When a 3-layer stack of α-In2Se3-type In2S3 (fourfold side up) in AcBbA BaCcB CbAaC stacking (anion positions in capital letters, lowest atomic plane first) is calculated with DFT (LDA) (remark: not checked against measurements; rough, as the gap is nearly or fully closed), the spacing between the facing atomic planes of layers 1 and 2 (from the bottom) is 2.831 Å and the spacing between the facing atomic planes of layers 2 and 3 (from the bottom) is 2.833 Å.